TaP in I41md, freestanding (001) thin film (t = 0.57 nm), 4 atomic layers, unlike faces with the top one Ta-terminated, with 9 F atoms/nm² adsorbed in an ordered layer on the top face, 300 K, current along the less conductive in-plane <100> axis by RPBE on rescaled r²SCAN geometries (remark: not checked against measurements; for the clean film: functionals differ widely on its moments) => ballistic conductance relative to the clean film along the same crystal direction 0.495